Compound, Space group, System, Functional, Remark, Result
diamond cubic Si, Fd-3m, "Au on Si's site next to interstitial O, charge -1", r2SCAN, such values missed their lab check; one k-point can split like atoms by about 0.3 eV; the frozen core may make Si's shifts 10 to 20% too large, "initial-state shift in Si 2p core-electron binding energy (ΔCEBE) from its perfect-crystal value, for a single atom 1.4 Å from the defect center 0.48 eV; mean initial-state Si 2p binding energy shift of 2 atoms at 2.8 Å from the defect centre, relative to the pristine crystal -0.83 eV; initial-state shift in Si 2p core-electron binding energy (ΔCEBE) from its perfect-crystal value, for a single atom 2.9 Å from the defect center 0.20 eV; mean initial-state Si 2p binding energy shift of 2 atoms at 3.3 Å from the defect centre, relative to the pristine crystal -0.39 eV; initial-state shift in Si 2p core-electron binding energy (ΔCEBE) from its perfect-crystal value, for a single atom 3.4 Å from the defect center -0.13 eV; mean initial-state Si 2p binding energy shift of 2 atoms at 3.8 Å from the defect centre, relative to the pristine crystal -0.41 eV"
an antiparallel bilayer of GaSe-type AlS on H-MoTe2 sliding from AbA BaaB to AbA CbbC stacking, -, "sites lettered from the bottom, anions in capitals, strained to a common lattice", r2SCAN+rVV10, not checked against measurements, sliding barrier (out of AbA BaaB stacking) 19.20 meV per unit cell; sliding barrier per area (out of AbA BaaB stacking) 1.762 meV/Å²; sliding barrier (out of AbA CbbC stacking) 5.70 meV per unit cell; peak interlayer shear stress (out of AbA BaaB stacking) 365 MPa
w-aluminum nitride, -, "aluminum vacancy, charge -1, spin 1, about Cs symmetry, nucleus: N with 3 Al at 1.87 to 1.89 Å, with the most spin, mean of 2 alike", HSE06, -, nitrogen-14 hyperfine interaction tensor eigenvalue closest to zero -3.09 MHz; principal component of A(¹⁴N) with the second-largest magnitude -3.34 MHz; principal ¹⁴N hyperfine coupling constant of largest magnitude 50.3 MHz; core-polarization correction to the ¹⁴N Fermi-contact hyperfine coupling -17.8 MHz
reaction of the adsorbed tetramethylethylenediamine complex Ni(tmeda)Cl2 with adsorbed AlH3 to yield the adsorbates Ni(tmeda)Cl and AlH3Cl on NiAl(110) terminated by aluminum and nickel, -, tmeda: tetramethylethylenediamine, harmonic transition-state theory on RPBE//rev-vdW-DF2, the saddle has no imaginary mode on a rigid slab; further bonds break past the saddle, "log₁₀(k1/s⁻¹), forward step, per site with θ = 1 for each adsorbed reactant, T = 200 °C 10.6; log₁₀(k1/s⁻¹), forward step, per site with θ = 1 for each adsorbed reactant, T = 300 °C 11.0; log₁₀(k1/s⁻¹), forward step, per site with θ = 1 for each adsorbed reactant, T = 400 °C 11.3; common logarithm of the rate constant of the back reaction in s⁻¹ per site, at 300 °C and unit coverages -0.4"
the gas-phase dissociative electron attachment e⁻ + GeH2Cl2 → GeHCl2 + H⁻, -, -, ωB97M-V//ωB97X-D3(BJ), not checked against measurements, thermochemical threshold at 0 K 2.61 eV
amorphous SiO2 with 4.1 OH per nm², -, "H2 adsorbed on a full inhibitor layer of acetic acid (bound by AcOH + OH* → C2H3O2* + H2O; 3.4 per nm²), 1.45 nm² cell", transition-state theory on rev-vdW-DF2//r2SCAN+rVV10, r2SCAN+rVV10 missed its lab check on layers' densities and losses; one patch of a glass that a learned potential made; the slab has a lower form, Arrhenius E_des for intact molecular desorption at 250 °C 0.02 eV; log10 of the rate coefficient for molecular desorption in s⁻¹ at 150 °C 12.6; log10 of the rate coefficient for molecular desorption in s⁻¹ at 250 °C 12.7; log10 of the rate coefficient for molecular desorption in s⁻¹ at 350 °C 12.7; log10 of the rate coefficient for molecular desorption in s⁻¹ at 450 °C 12.7
carbon, Fd-3m, "bromine interstitial defect, in the lowest form on its migration path", HSE06, depends on the cell's size; the same calculation in r2SCAN missed its lab check, "minimum principal component of the elastic dipole tensor, charge state -1, Fermi level at the valence band maximum (positive for expansion) 57.4 eV; intermediate principal value of the elastic dipole tensor (positive = expansive) for charge state -1, Fermi level at the VBM 57.7 eV; most positive principal value of the elastic dipole tensor for charge state -1, Fermi level pinned at the VBM (positive for an expansive defect) 103.9 eV"
an isolated pair of neutral V atoms, -, "lowest electronic state found, classical scattering by the repulsive part of the potential, by centre-of-mass energy", scalar-relativistic LDA, not checked against measurements, transport cross-section σtr at E = 100 eV 2.75 Å²; transport cross-section σtr at E = 300 eV 1.76 Å²; transport cross-section σtr at E = 1000 eV 0.975 Å²; transport cross-section σtr at E = 3000 eV 0.476 Å²